Q: What does r2SCAN give for an O atom (bonded to 3 In and 1 Zn; 3.50 Å from the defect) at an O vacancy (charge 0; the missing O was bonded to 1 In and 2 Ga; nearest metals Ga at 1.4 Å, In at 1.9 Å, Ga at 2.0 Å, In at 3.5 Å and In at 3.6 Å) in amorphous indium gallium zinc oxide with an atomic ratio of In:Ga:Zn = 4:1:1 (remark: such values missed their lab check; a learned potential made the glass)?
A: The quadrupole coupling C_Q of ¹⁷O is 2.87 MHz and the field-gradient asymmetry η is 0.55.